Computed values

Calculations on the S_P defect in Ba8Pd3P [R-3m] (1 in 4) with HSE06 yield a substitution energy of -1.64 eV. Calculations on the Ta_Ti defect in TiRh4Zn2Al [P4/mmm] (1 in 4) with rMS-RPBEl (remark: doubtful: it includes the strain energy of another functional's geometry) yield a substitution energy of 0.58 eV. With r2SCAN+rVV10, we obtain for the Sb_V defect in Cs2VF6 [Fm-3m] (1 in 4) (remark: doubtful: the run may have ended in a false, metastable or unconverged electronic or spin state) a substitution energy of 3.19 eV. Calculations on the Hf_Ti defect (next to 1 Ru) in Ti4TaRu [C2/m] (1 in 24) with HSE06 yield a substitution energy of 0.55 eV. With r2SCAN+rVV10, we obtain for La substituting for Sc in ScNiZn4 [Pmma] (1 in 4) a substitution energy of 0.27 eV. Calculations on Pt substituting for Ag in La6AuAg [C2/m] (1 in 4) with SevenNet-0 (machine-learned potential) (remark: doubtful: it relaxed to a cell whose proportions differ from the given one's by over 8%) yield a substitution energy of -1.92 eV. With PET-OMat-S (machine-learned potential), we obtain for the Co_Ni defect in IrRhNi2Al4 [P4/mmm] (1 in 8) a substitution energy of 0.10 eV. Calculations on the Ru_Mo defect in La2MoO6 [I41/acd] (1 in 4) with r2SCAN yield a substitution energy of 5.65 eV. With PET-MAD-S 1.6 (machine-learned potential), we obtain for the Y_Sr defect in SrPt4P6 [C2/c] (1 in 4) a substitution energy of -0.63 eV. Calculations on the Y_La defect in LaAl3O6 [C2/c] (1 in 4) with SevenNet-0 (machine-learned potential) yield a substitution energy of 0.23 eV. Calculations on the Sn_In defect (site 1 of 4) in In4GaAl2N7 [Cm] (1 in 8) with MACE-MPA-0 (machine-learned potential) yield a substitution energy of 0.03 eV. Calculations on the P_Se defect in Zr3Zn4Se [I4/mcm] (1 in 4) with PBEsol yield a substitution energy of -0.42 eV. Calculations on the Fe_Hf defect in 1T-HfTe2 (1 in 9) with r2SCAN+rVV10 yield a substitution energy of 3.39 eV. Calculations on the Si_Al defect (4-fold site) in Mg2InAl3O8 [C2/m] (1 in 6) with MS0 (remark: doubtful: it includes the strain energy of another functional's geometry) yield a substitution energy of 3.83 eV. Calculations on the S_As defect (site 3 of 3) in Ga8P5As3 [P1] (1 in 6) with PET-OMat-S (machine-learned potential) yield a substitution energy of -0.24 eV. Calculations on the Mg_Ti defect in TiNbGe [P4/nmm] (1 in 8) with PBEsol yield a substitution energy of 1.76 eV.